When MgAl3Si4 [Im-3m, cubic] is calculated with r2SCAN meta-GGA, the net magnetization is 0.00 Bohr magnetons per atom. We ran r²SCAN+rVV10 on Cs2ZnSnS4 [C2/c, monoclinic] (temperature: 300) and found that its phonon thermal conductivity κph in the direction where it is highest, from the Boltzmann equation with r2SCAN at 300 K is 0.95 W/mK, its isotropic average of the lattice thermal conductivity tensor at 300 K without isotopic disorder (phonon Boltzmann equation, r2SCAN meta-GGA) is 0.78 W/mK, its τ_4ph⁻¹/τ_tot⁻¹ for heat-carrying modes (r2SCAN-BTE, T = 300 K) is 11.0 %, its phonon mean free path at 50% cumulative lattice thermal conductivity at 300 K (BTE, r2SCAN) is 28.9 nm, its r2SCAN-BTE κl ∥ a at 300 K is 0.95 W/mK and its BTE-calculated b-direction phonon thermal conductivity κph at 300 K in r2SCAN is 0.92 W/mK. When the (110) surface of orthorhombic Ga2Se3 [Imm2] is calculated with r²SCAN+rVV10, the γ_surf is 0.50 J/m2. We ran HSE06 hybrid DFT on behoite (beryllium hydroxide) and found that its calculated electronic band gap is 7.23 eV. We ran r²SCAN+rVV10 on Mg6(NO3)(OH)7F4 [P21, monoclinic] and found that its calculated electronic band gap is 2.10 eV. When the (103) surface of Au2Be [I4/mmm] is calculated with DFT-LDA, the work function Φ is 5.46 eV. We ran r2SCAN meta-GGA on In5ON4 [P-3m1, trigonal] and found that its B0 is 128 GPa. We ran r²SCAN+rVV10 on the (101) surface of SOF2 [Pmn21] (remark: may be polar) and found that its γ_surf is 0.21 J/m2.